Simulation summary

Mg2ScNi9 in R-3m | r²SCAN | unit-cell parameter a: 4.734 Å | cell parameter along the c axis: 23.37 Å | mass density: 6.828 g/cm³ | avg. NN distance rNN: 2.455 Å | d_min(Sc–first shell): 2.733 Å | first-shell Sc bond distance (max.): 3.338 Å
PuAl₃ in R3̄m, No. 166 | GGA-PBEsol (remark: not the ground state) | unit-cell parameter a: 6.055 Å | cell parameter along the c axis: 21.25 Å | mass density: 7.202 g/cm³ | avg. NN distance rNN: 2.886 Å | d_min(Pu–first shell): 2.961 Å | first-shell Pu bond distance (max.): 3.030 Å; vs experiment: PuAl3 (hexagonal, P63/mmc): density = 6.894 g/cm³ (form stable below 1188 K, X-ray density)